Calculated properties

* ZrTa₅C₅ (Cm): r²SCAN modulus of elasticity in shear 179 GPa, Young's modulus 439 GPa
* ScTaGe (P4/nmm): r²SCAN modulus of elasticity in shear 53 GPa, Young's modulus 139 GPa
* Zr₄₈CrSi₁₅ (P1): LDA modulus of elasticity in shear 55 GPa, Young's modulus 144 GPa
* BaCuN (C2/c): r²SCAN modulus of elasticity in shear 23 GPa, Young's modulus 60 GPa
* LaIr2Zn2 (P4/mmm): r²SCAN modulus of elasticity in shear 32 GPa, Young's modulus 90 GPa
* WNi₁₂Ga₃ (P4/mmm): r²SCAN modulus of elasticity in shear 101 GPa, Young's modulus 262 GPa
* Sc₂Ti₂O₇ (C2/m): r²SCAN+rVV10 modulus of elasticity in shear 51 GPa, Young's modulus 137 GPa
* Mn4Co8Ga3Si (R-3m): r²SCAN modulus of elasticity in shear 111 GPa, Young's modulus 282 GPa
* Sc₇ZrN₈ (Fm3̄m): r²SCAN modulus of elasticity in shear 173 GPa, Young's modulus 411 GPa
* LuIn₂ (Cmmm): r²SCAN modulus of elasticity in shear 40 GPa, Young's modulus 98 GPa
* KErTe₂ (R3̄m): r²SCAN+rVV10 modulus of elasticity in shear 21 GPa, Young's modulus 53 GPa
* Nd₂Ni₂Al (Immm): r²SCAN modulus of elasticity in shear 29 GPa, Young's modulus 78 GPa
* Heusler ScPd2Al (Fm-3m): r²SCAN modulus of elasticity in shear 44 GPa, Young's modulus 119 GPa
* Sm₃AlO₆ (R3̄): r²SCAN modulus of elasticity in shear 58 GPa, Young's modulus 155 GPa
* Cu₂AlSe₃ (Cc): r²SCAN modulus of elasticity in shear 24 GPa, Young's modulus 64 GPa
* Fe4CoAl2 (R-3m): r²SCAN modulus of elasticity in shear 80 GPa, Young's modulus 205 GPa
* MgPTe3 (C2/m): r²SCAN+rVV10 modulus of elasticity in shear 14 GPa, Young's modulus 36 GPa
* La₂Pd₂Ga (P4/mbm): r²SCAN modulus of elasticity in shear 18 GPa, Young's modulus 50 GPa
* CaScSb (I4/mmm): r²SCAN+rVV10 modulus of elasticity in shear 35 GPa, Young's modulus 86 GPa
* Sc₂Hf₂N₃ (C2/m): r²SCAN modulus of elasticity in shear 131 GPa, Young's modulus 320 GPa
* Ag₃AuGa (Pnma): r²SCAN modulus of elasticity in shear 20 GPa, Young's modulus 56 GPa
* Mg₁₈Zn₈MnO₂₇ (R3̄m): r²SCAN modulus of elasticity in shear 103 GPa, Young's modulus 259 GPa
* Ca₂Fe₂Ni₁₅ (R3̄m): r²SCAN modulus of elasticity in shear 81 GPa, Young's modulus 205 GPa
* Fe₄Ti₂O₉ (C2/c): r²SCAN+U modulus of elasticity in shear 71 GPa, Young's modulus 189 GPa
* RbBiS₂ (R3̄m): r²SCAN+rVV10 modulus of elasticity in shear 25 GPa, Young's modulus 63 GPa
* MoMn₃Ni₁₂ (P4/mmm): r²SCAN modulus of elasticity in shear 102 GPa, Young's modulus 261 GPa
* GaAlAsP (I212121): r²SCAN modulus of elasticity in shear 50 GPa, Young's modulus 125 GPa
* Ti6CN2 (P42/mnm): r²SCAN modulus of elasticity in shear 131 GPa, Young's modulus 326 GPa
* DyPd2Si2 (I4/mmm): r²SCAN modulus of elasticity in shear 59 GPa, Young's modulus 157 GPa
* Li₂CdTiO₄ (P4₁22): r²SCAN modulus of elasticity in shear 58 GPa, Young's modulus 150 GPa
* Ba2GaGeN (P21/m): r²SCAN modulus of elasticity in shear 25 GPa, Young's modulus 64 GPa
* Ba₁₆Mn₇VO₃₂ (C2/m): r²SCAN+U modulus of elasticity in shear 47 GPa, Young's modulus 122 GPa